Hf<sub>2</sub>Se<sub>4</sub>Br<sub>3</sub>Cl (P1, No. 1)
functional: vdW-DF-cx
remark: doubtful: it includes the strain energy of another functional's geometry
alloy formation enthalpy from the P-1 parent compounds HfSe<sub>2</sub>Cl<sub>2</sub> and HfSe<sub>2</sub>Br<sub>2</sub>: 2.209 meV per atom